Simulation summary

## tetragonal CdSnZn2Te4 in I-4
r²SCAN results
calculated largest eigenvalue gap in the neighborhood of the Fermi level: 0.563 eV
calculated electronic gap between occupied and empty levels: 0.563 eV

## Al2In13Ga9Se24 in P31m, middle pair
HSE06+D3(BJ) results
calculated largest eigenvalue gap in the neighborhood of the Fermi level: 1.324 eV
calculated electronic gap between occupied and empty levels: 1.324 eV